Calculated properties

GaSe(0001) [P63/mmc] on top of Ge4As2Te7(0001) [R-3m] by r2SCAN+rVV10 with HSE06 band edges -> valence offset (film less substrate) -0.866 eV
Cr/Cd2SeTe(110) stack by r2SCAN with HSE06 band edges (remark: this method failed a lab check: a barrier's change between two contacts on one III–V crystal; this method failed a lab check: a barrier's change between two nitrides or other such compounds on Si or Ge) -> electron barrier -0.403 eV, hole barrier 1.50 eV